Simulation summary

We ran RPBE//r2SCAN+rVV10 on the ligand transfer F* + Si(CH3)4 → CH3* + SiF(CH3)3, which hands CH3 to a top Y atom (originally bonded to 8 F) on YF3(010) (1.66 nm² cell) (remark: r2SCAN+rVV10 missed its lab check on barriers) and found that its intrinsic activation energy (relative to the adsorbed reactant) is 2.66 eV, its ΔE_TS (relative to the separated reactants) is 3.12 eV, its barrier for the reverse step, starting from the adsorbed products is 1.43 eV and its E_a,overall (largest rise from any state to a later one, incl. desorption) is 3.12 eV.
We ran HSE06-D3(BJ)//r2SCAN+rVV10 on the reaction SiH2Cl* + H* → SiH2* + HCl(g) (elimination from an adsorbed fragment; the group's Cl leaves with the other site's H) at two bonded surface atoms (Si-SiH2Cl and C-H) on 4H-SiC(11-20) with all other surface sites terminated by H (calculated in a cell of 1.07 square nanometers) (remark: not checked against measurements; the reference surface relaxed to a lower form) and found that its barrier height ΔE‡ is 3.66 eV and its ΔE‡_rev (adsorbed products → TS) is 0.82 eV.